Q: What does PET-OMAD-S (machine-learned potential) give for In2GaP3 (P3m1)?
A: The enthalpy of formation is -0.24 eV/atom.

Task: estimate the PBEsol result for Li5TiNAs2 (P4/mmm).
Answer: mean density of states in a window of roughly ±0.2 eV centred on EF 0.153 states/eV per atom, Hill-averaged shear modulus GH 52.45 GPa, Hill-averaged Young's modulus 124.6 GPa, C11 114.3 GPa, C12 36.14 GPa and C13 22.13 GPa

Task: estimate the PBE result for Ba2PTaO6 (P4/mmm).
Answer: average volume per atom 14.0 Å³/atom

Task: estimate the PBE result for LaSbFe2O6 (R3).
Answer: mass per unit volume 6.464 g/cc, ⟨dNN⟩ 2.008 Å, lattice parameter along the a axis 5.520 Å, lattice parameter c 13.68 Å and average of the 6 shortest interatomic distances from the Fe site 1.997 Å

Task: estimate the PET-OMat-S (machine-learned potential) result for TiAgAl2 (R3m).
Answer: incompressibility 92 GPa

Task: estimate the PBE result for Li2LuIn (Fm-3m).
Answer: lattice parameter along the a axis 6.773 Å, mass per unit volume 6.490 g/cc and ⟨dNN⟩ 2.933 Å

Q: What does LDA give for L12 Pt3Ga?
A: The mean density of states in a window of roughly ±0.2 eV centred on EF is 0.618 states/eV per atom and the average Fermi velocity is 3.552 10⁵ m/s.

Q: What does PBE give for WVO4 (Cmmm)?
A: The mean density of states in a window of roughly ±0.2 eV centred on EF is 0.442 states/eV per atom, the spin polarization P close to the Fermi level is 60.08 % and the largest single-site spin moment (m_max) is 1.681 μ_B.

Q: What does PBE give for Mg3HgZn2O6 (P3m1) (remark: doubtful: it includes the strain energy of another functional's geometry)?
A: The enthalpy of formation is -1.80 eV/atom.

Task: estimate the GW (G0W0 from PBE) result for AlNbO4 (aluminum niobate) (P2/c).
Answer: computed Eg (direct) 5.056 eV

Task: estimate the PBE result for GaAlAsSb (Pmm2).
Answer: enthalpy of formation -0.26 eV/atom

Q: What does MACE-MPA-0 (machine-learned potential) give for EuHfO2Cl2 (P4mm)?
A: The lowest zone-center optical phonon frequency (negative if imaginary) is -111.2 cm-1.